{"formula": "free-standing rutile (P42/mnm) TiO₂(110) slab with 6 cation layers", "case": "2×1 cell, bare, doped with 2 Sc for Ti and 1 O vacancy per 38 Å² cell, dopants in the second cation layer", "xc": "r2SCAN on r2SCAN+rVV10 geometries", "remark": "not checked against measurements", "solution energy (taking up bixbyite Sc2O3 and giving off rutile TiO2) [eV per Sc]": 0.900, "vacuum-level offset of the doped film minus that of the undoped film (dopant-side face relative to the opposite face) [eV]": -0.49}
{"formula": "free-standing (001) slab of polar orthorhombic (Pca21) ZrO₂ with 6 cation layers", "case": "polar axis c, 1×2 cell, with 2 × (OH⁻ added on the positive face and H⁺ added on the negative face), doped with 2 Sc for Zr and 1 O vacancy per 53 Å² cell, dopants in the middle layers", "xc": "r2SCAN on r2SCAN+rVV10 geometries", "remark": "not checked against measurements; the doped film is only metastable; includes a lasting rearrangement of the host; includes a rearrangement of a face", "Sc solution energy with bixbyite Sc₂O₃ as source and monoclinic ZrO₂ as sink [eV per Sc]": 0.150}